- cubic Rh₃Zn intermetallic [Pm3̄m]: PBEsol+DMFT highest long-lived on-site d-electron moment in the paramagnetic (PM) phase 0.126 μ_B, maximum instantaneous local moment of a d shell 1.230 μ_B, quasiparticle mass renormalization 1.230
- orthorhombic calcium magnesium oxide CaMg₃O₄ [Cmmm]: GGA-PBEsol static εr 13.3
- InGaAlN3 [Pmm2]: PET-OMat-S (machine-learned potential) cell volume per atom 12.7 Å^3/atom
- rhombohedral Zr₂Cu₃In₂ intermetallic [R3̄m]: HSE E_f -0.09 eV/atom
- orthorhombic MgHg₄STe₄ [Imm2], -2% uniaxial strain along [001]: GGA-PBEsol strain-induced change in total energy 0.781 meV atom⁻¹, axial stress under uniaxial loading (tensile positive) -0.382 GPa
- InAlMo2O8 [P-3m1]: SevenNet-l3i5 (machine-learned potential) lowest zone-centre optic mode frequency (negative when imaginary) -46.30 cm^-1
- rhombohedral magnesium silver chloride MgAgCl₃ [R3̄], +1.5% biaxial strain in the (0001) plane: HSE theoretical direct band gap 4.664 eV
- IrPtAl2 [Cmme]: PET-OMAD-S (machine-learned potential) cell volume per atom 14.1 Å^3/atom
- tetragonal LaNiGa₅ intermetallic [P4/mmm]: HSE03 compression modulus 78 GPa
- monoclinic NiPd₅Ag₂ intermetallic [P2/m], on the lattice of Pd5PtAg2: r²SCAN lowest zone-centre optic mode frequency (negative when imaginary) 53.88 cm^-1
- orthorhombic InAl₃P₃Sb [Pmm2], on the lattice of GaAl3P3Sb: r²SCAN average nearest-neighbour interatomic distance 2.402 Å, average of the 4 shortest interatomic distances from the In site 2.502 Å
- tetradymite (Bi₂Te₂S) [R3̄m], -3% uniaxial strain along [11-20]: rVV10 (remark: without LO-TO splitting) maximum zone-center phonon frequency (no LO-TO splitting) 187 cm^-1